WC predicts that SrCsSb₂As₂ in Pm has a density of states within about 0.2 eV of the Fermi level of 0.327 states/eV per atom.
r²SCAN predicts that AgCr2BiBr8 in I422 (remark: not the ground state; without LO-TO splitting) has a top optical phonon of 246 cm-1.
GGA-PBEsol predicts that B₄PAs₂Sb in Pmm2 has a shear modulus (Hill average) of 121.3 GPa, a Young's modulus (Hill average) of 280.4 GPa, a Poisson's ratio (Hill average) of 0.155, a Vickers hardness (empirical estimate) of 18.32 GPa and a longitudinal speed of sound in a polycrystal of 7.614 km/s.
rev-vdW-DF2 predicts that A15 V3Ir in Pm-3n has a density of states within about 0.2 eV of the Fermi level of 0.666 states/eV per atom.
r²SCAN predicts that tantalum disilicide in Fddd has a density of states within about 0.2 eV of the Fermi level of 0.235 states/eV per atom.
HSE gives SnAg₂BaS₂Se₂ in C2 (+1% (001) biaxial strain) a longest distance from Ag to its first shell of neighbours of 3.178 Å and a strain normal to the (001) plane of -0.772 %.
HSE gives antiperovskite La3InO in Pm-3m a density of states within about 0.2 eV of the Fermi level of 0.481 states/eV per atom, a shear modulus (Hill average) of 41.56 GPa, a Young's modulus (Hill average) of 104.2 GPa, an elastic constant C11 of 127.8 GPa, an elastic constant C12 of 41.88 GPa and an elastic constant C44 of 40.64 GPa.
rigid-ion Morse (force field) predicts that SnZn₂Mg₂GeO₈ in C2/m has a volume of 10.9 Å³/atom.